crystal  symmetry  case  functional  remark  surface energy [J/m²]
(10-17) Ca2PCl surface  R-3m  -  r2SCAN+rVV10  -  0.61
(010) Na3WN3 surface  Cc  -  r²SCAN  -  0.69
(110) langbeinite-type Cs2Mg2W3O12 surface  -  -  r²SCAN  perhaps lowered by a distortion  0.48
(122) Ti3W13 surface  Amm2  -  r²SCAN  -  3.57
MgNi2F6  P42/mnm  (210) surface  r2SCAN+U  -  0.91
(100) Lu2WO6 surface  P2/c  -  r²SCAN  -  1.26
(001) Rb2BaO2 surface  P21/c  -  r²SCAN  perhaps lowered by a distortion  0.31
(100) L12 ScAl3 surface  Pm-3m  -  r²SCAN  -  1.44